Ti substituting for Al at the coincidence interface of RuAl(110) with Ti-terminated TiN(111) (one solute atom per 1.64 nm², matched at 13:21 surface cells, rotated by 11.3°, TiN strained by 1.7% and -1.2%) was studied in GGA-PBEsol (remark: not checked against measurements; an idealized interface, with no sites tried inside the TiN), where its segregation energy from a substitutional site in bulk RuAl (negative if bound) (most stable site) equals 0.02 eV.

Mn replacing Al at the Σ9 (221) symmetric tilt boundary about [1-10] in CsCl-type RuAl (substituting on the most open Al site, one solute atom per 0.80 nm²) was studied in r²SCAN (remark: not checked against measurements), where its segregation energy from a substitutional site in bulk RuAl (negative if bound) equals 0.01 eV.